Simulation summary

rutile SnO2 (P42/mnm), Fe on Sn's site, in its lowest form at each charge by DFT-HSE06 (remark: the supercell may bias an open shell's anisotropy; it may have changed its form; not checked against measurements) -> (0/-1) charge transition level above the VBM at -2% biaxial strain in the (001) plane 1.147 eV
β-Ga2O3 (C2/m), Ca on Ga's site next to Sn on Ga's site, in its lowest form at each charge by DFT-HSE06 (remark: the supercell may bias an open shell's anisotropy; it may have changed its form; not checked against measurements) -> (+1/0) charge transition level above the VBM at -2% biaxial strain in the (001) plane 0.509 eV